First-principles data

At the r2SCAN-D4//ωB97X-D3(BJ) level, the reactant complex of the gas-phase ligand exchange MoHCp(CO)3 + AlH3 → MoH2(CO)3 + AlH2Cp (singlet) (remark: not checked against measurements) shows a 298 K enthalpy referenced to the isolated reactants of -44.3 kJ mol⁻¹. According to r2SCAN+rVV10, initially pristine wurtzite ZnO(101̄0) with HF adsorbed at 4.5 nm⁻² (1.34 nm² cell) (remark: a rebuilt layer, which a real surface needn't reach) has a vacuum potential energy step change from the unmodified surface, relative to the deep-slab potential of 0.81 eV. According to RPBE ΔSCF on r2SCAN+rVV10 geometries, a Hf atom (bonded to 3 N and 5 C, and to O of the surface) of intact adsorbed HfCp(NMe2)3 on O-precovered Ru(0001) (0.25 ML, hcp sites, 2×2) (coverage 0.99 per nm²) (remark: not checked against measurements; less sure for a transition metal in a compound) has a core-level Hf 4f7/2 binding-energy shift (relative to Hf bonded to 3 N and 5 C in gaseous HfCp(NMe2)3, after adding the adsorbate-free surface's work function) of 0.36 eV. According to DFT (r2SCAN), an O atom (bonded to 2 In and 1 Zn; 3.35 Å from the defect) at an O vacancy (charge +2; the missing O was bonded to 1 In, 1 Ga and 2 Zn; nearest metals Zn at 2.2 Å, In at 2.5 Å, Ga at 2.7 Å, Zn at 3.0 Å and In at 3.5 Å) in amorphous InGaZnO₄ generated with a cooling rate of 3 K/ps (remark: not checked against measurements; a learned potential made the glass; includes a lasting rearrangement of the glass; without the cell's charged background, about 0.2 eV higher per unit of positive charge; with the core hole its sign may differ) has an initial-state O 1s core-level binding energy shift relative to the O average in the defect-free film of 0.14 eV and a defect-induced initial-state shift in the O 1s binding energy of the same atom of 0.58 eV. At the DFT (r2SCAN) level, Re at the [11̄0] Σ19 (116) symmetric tilt grain boundary in bcc Mo (substituting for Mo 1.9 Å from the boundary plane, one solute atom per 0.61 nm²) (remark: this method missed its lab check) shows a dopant or impurity segregation energy, bulk Mo substitutional site as zero (negative if trapped) of -0.24 eV. At the DD-RSH-CAM level, Sb on Ga's site in CuAu-ordered GaAlAs2 (P-4m2) (an ordered alloy) (remark: a charge may not be stable) shows a lowest thermodynamically stable charge state of -1 e. According to RPBE, silver impurity at the CSL Σ3 (112)[11̄0] symmetric tilt boundary in face-centred cubic copper (one solute atom per 0.63 nm²) (remark: only its sign in r2SCAN was checked against measurements) has a Rice-Wang ΔW_sep per solute, no solute migration to a better surface site after cleavage (< 0 embrittling) of -0.15 eV. According to r2SCAN+rVV10 on rev-vdW-DF2 geometries, one Fe atom on a free-standing 1H-TaS₂ sheet with an O impurity on one S site of the upper surface (remark: this method missed its lab check; noisy, as this method makes the sheet falsely magnetic) has an adsorption energy at the most stable site, relative to the isolated atom (positive = bound) of 3.67 eV and an energy at the most stable site relative to an adatom on the pristine sheet of 0.29 eV. According to rev-vdW-DF2, acac loss from adsorbed SiH₃OC(CH₃)(CHC(CH₃)(O)), giving acac* + SiH₃*, on Co/Si-terminated CoSi(100) (acac: acetylacetonate) (remark: this method missed its lab check; it probably has a faster way to split) has a transition-state energy relative to the gas-phase reactant of -1.82 eV. At the scalar-relativistic Hartree-Fock level, an isolated neutral Ca–Ga atom pair (lowest electronic state found, relative to the separate atoms) (remark: not checked against measurements) shows an interaction energy at a separation of 0.2 Å of 11425.5 eV, an interaction energy at a separation of 0.25 Å of 6965.5 eV, an interaction energy at a separation of 0.3 Å of 4495.5 eV, an interaction energy at a separation of 0.35 Å of 3064.4 eV, an interaction energy at a separation of 0.4 Å of 2189.6 eV and an interaction energy at a separation of 0.45 Å of 1605.8 eV. At the r2SCAN on HSE06 geometries level, the C_O–Ge_Si pair in alpha-quartz SiO₂ (charge -1, spin 1/2, about C1 symmetry, nucleus: Ge with 3 O at 1.78 Å and 1 C at 1.82 Å, part of the defect, 1.82 Å from the atom with the most spin) (remark: the isotropic part lacks core polarization) shows a ⁷³Ge isotropic HF parameter a of 27.3 MHz and a ⁷³Ge dipolar hyperfine constant T (A∥ = a_iso + 2T) of -1.98 MHz. According to RPBE//r2SCAN+rVV10, the reaction H* + H* → H2(g) (recombinative desorption) at the two atoms of one dimer (Si-H and Si-H) on otherwise uncovered Si(001)-2×1 surface, one Sn atom buried just below the reacting site (2.36 nm² cell) (remark: r2SCAN+rVV10 missed its lab check on barriers) has an activation energy of 2.33 eV and a reverse reaction barrier relative to the adsorbed product state of 0.66 eV. At the hybrid DFT (HSE06) level, oxygen vacancy near the a-Al₂O₃/a-In₃GaZn₂O₈ interface (1.4 Å into the amorphous In3GaZn2O8 from interface 2, at a site bonded to 1 Ga + 2 In + 1 Zn) (remark: one site in one model) shows a total spin magnetisation in charge state +2 of 0.00 μ_B and a smallest Ga-Zn spacing across the vacancy for defect charge +2 of 3.12 Å. At the HSE06-D3//r2SCAN+rVV10 level, SiHCl₃ on fluorinated β-Ga₂O₃(010) (2.9 terminal F and 8.7 bridging F per nm²) (coverage 0.73 per nm², intact) (remark: not checked against measurements; the surface is metastable, as it has a lower form; at best metastable, as a reacted form is lower in r2SCAN+rVV10) shows an adsorbate binding energy Eb (more negative = stronger binding) of -0.83 eV. According to rev-vdW-DF2//r2SCAN+rVV10, the removal of one surface atom as Ru(g) on O adsorbed on clean RuAl(110), coverage 4.0 nm⁻² (1.00 nm² cell) (remark: not checked against measurements; an upper bound; r2SCAN+rVV10's magnetism here may be an artefact; this coverage is unstable against its neighbours, or a lower structure was missed) has a ΔE_removal at the most favorable site found, with any ligands drawn from the surface of 7.32 eV. At the r2SCAN+rVV10 level, boron and lutetium co-doped zinc blende AlN, 8.33 at.% B and 8.33 at.% Lu on the cation sublattice (stress-free, one quasi-random Al40B4Lu4N48 cell) shows a mean qB(Al) of 2.49 e, a mean qB(Lu) of 1.90 e, a mean qB(B) of 2.16 e and a mean qB(N) of -2.41 e. At the transition-state theory on rev-vdW-DF2//r2SCAN+rVV10 level, the etch step (*Ge)3GeH + H2O(g) → (*Ge)3Ge(OH) + H2(g) (H2O replacing H) on H-terminated Ge(111) (one H per surface Ge atom) (1.25 nm² cell) (remark: r2SCAN+rVV10 missed its lab check on barriers) shows a log10 reaction rate (s⁻¹ per free site, from gas, 1 Torr, 25 °C) of -21.0, a log10 reaction rate (s⁻¹ per free site, from gas, 1 Torr, 250 °C) of -10.8, a log10 reaction rate (s⁻¹ per free site, from gas, 1 Torr, 600 °C) of -5.2 and a log base 10 of the per-second reaction rate constant of the adsorbed species at 25 °C of -14.8. At the DFT (PBEsol) level, a Pd_Si center in 4H-SiC (4H polytype, hexagonal (h) Si site, charge -1, 3 unpaired electrons) (remark: its small supercell probably lowers the symmetry; from a small supercell, whose images affect the defect strongly) shows a Pd–C distance to the 3 nearest C neighbors of 2.06 Å, a stretching force constant between palladium and each of its 3 nearest carbon atoms of 8.1 eV/Å², an interatomic distance r(Pd–C) to the 4th closest C atom of 2.08 Å and a k_stretch(Pd–C) for the 4th nearest C of 7.7 eV/Å². At the LAK on r2SCAN geometries level, a Zn atom (neighbours O at 1.91, 1.98 and 1.99 Å; nearest metal Ga at 2.71 Å; 2.99 Å from the defect) at an O vacancy holding one H (charge 0; as H on metal; the missing O was bonded to 2 Ga and 2 Zn; nearest metals Zn at 1.4 Å, Ga at 1.9 Å, Ga at 2.3 Å, Zn at 2.6 Å and Zn at 3.0 Å) in amorphous phase of In-Ga-Zn-O with 1:1:4 cation stoichiometry (remark: a learned potential made the glass; this form is never the stable one in HSE06) shows a s-projected atomic spin population (PAW sphere) of 0.044 electrons, a spin-up minus spin-down p occupancy of the atom's PAW sphere of 0.060 electrons and a d-orbital spin population in the atom's PAW sphere of 0.016 electrons. According to DD-RSH-CAM, an Y_Ti center in anatase TiO₂ (I4₁/amd, tetragonal) (remark: this charge state isn't settled) has a d_min(Y–O), q = 0 of 2.13 Å, a Δr(Y) from the lattice site, q = 0 of 0.04 Å, a d_min(Y–O), q = -1 of 2.13 Å and a Δr(Y) from the lattice site, q = -1 of 0.00 Å. According to r2SCAN on r2SCAN+rVV10 geometries, a substrate-free HfO₂ film 5 cation layers thick, cut parallel to the (111) plane of the cubic Fm-3m crystal (bare, held to its symmetry) (remark: not checked against measurements) has a bulk energy difference ΔE, parent phase minus monoclinic (P21/c) phase of 233.2 meV per cation. At the PW6B95-D3(BJ)//ωB97X-D3(BJ) level, gaseous IrHCl4 (remark: the singlet is spin-contaminated, so the true gap may be twice this; strong spin-orbit coupling is left out) shows a singlet–triplet energy difference (singlet minus triplet) of 16.7 kJ mol⁻¹. According to PBE0-D3(BJ), gaseous PMe2Cl has a permanent electric dipole moment of 2.41 D, an orbital energy of the HOMO of -6.94 eV, a calculated HOMO-LUMO energy gap of 6.47 eV, an E_ZPVE of 201.5 kJ mol⁻¹, a S° at T = 298 K of 323 J/(mol K) and a harmonic vibrational frequency of the most intense IR band of 488 cm⁻¹. At the DFT (PBEsol) level, the type A step edge (close-packed, square-microfaceted) on the nitrogen-terminated (111) face of TiN (Fm3̄m, cubic) (unreconstructed, one layer high, from the vicinal (335) surface with terraces 9.5 Å wide, lowest-energy edge termination in PBEsol at midway chemical potentials, whose least coordinated atom is N with 3 neighbours, with 0.33 fewer N atoms per period than the crystal and its terraces would have) (remark: the same calculation in r2SCAN+rVV10 missed its lab check; the unreconstructed terrace may be unstable against steps) shows a step formation energy per period at chemical potentials midway between the elemental limits of -900 meV, a step energy per unit length at chemical potentials midway between the pure-element limits of -302.4 meV/Å, an E_step per period (Ti-rich, μ_Ti = μ of pure Ti) of -1548 meV and an E_step per period (N-rich, μ_N = μ of pure N) of -252 meV.